First-principles data

| formula | space group | functional | result |
|---|---|---|---|
| Co3Ru6Ga7 | P4/mmm | PBE | D_calc 9.88 g/cm³; ΔE vs. competing phases 45 meV atom⁻¹; atomization energy per atom 4.83 eV atom⁻¹; Fermi-level density of states 0.95 per eV per atom |
| K4GeO4 | C2/c | PBE | theoretical smallest direct gap 2.81 eV |
| CuAlO(PO4) | C2/m | r2SCAN | volume per atom 11.2 Å³/atom |
| triclinic chromium(VI) oxide | P-1 | r²SCAN+rVV10 | ΔE vs. competing phases 126 meV atom⁻¹ |